Calculated properties

rev-vdW-DF2 run on La1 Pd2 Sb2 Zr1(11-20) slab (P-3m1), d_slab = 9.1 Å finished: calculated energy band gap = 0.00 eV
rev-vdW-DF2 run on TlCdSbBr6 (P312), (11-20) surface, 3.6 Å film finished: calculated energy band gap = 2.15 eV
TASK run on Fr2 I4 Sn1(001) slab (I4/mmm), d_slab = 9.6 Å finished: calculated energy band gap = 1.63 eV
DFT-LDA run on Hf2 Se3(010) slab (C2/c), d_slab = 5.6 Å finished: calculated energy band gap = 0.00 eV
hybrid DFT (HSE06) run on Au1 Ba2 P1(11-20) slab (R3m), d_slab = 11.4 Å finished: calculated energy band gap = 1.13 eV
DFT (r2SCAN) run on C40 TaGe2(11-20) slab, d_slab = 9.1 Å finished: calculated energy band gap = 0.00 eV; vs measured: bulk TaGe2 (C40, P6222): band gap = 0 eV (a metal, no gap)
HISS run on Ag1 Au1 Ta16 (C2/m) finished: calculated energy band gap = 0.00 eV
DFT (r2SCAN) run on Se4 Zr3, thin film exposing the (001) face, t ≈ 12 Å, outermost Se atoms replaced with Te finished: calculated energy band gap = 0.00 eV